When substitutional Si on the Ti site in amorphous TiSi (averaged over sites) is calculated with PBEsol on r²SCAN geometries (remark: not checked against measurements; a learned potential made the glass; some hops differ from the host atom's; only 2 sites gave a value; sites were chosen for an easy hop of the host's atom), the binding energy to a neighbouring Ti vacancy (positive if they attract) is -0.31 eV and the activation energy of the vacancy hop relative to Ti's own (barrier difference less binding) is -0.40 eV.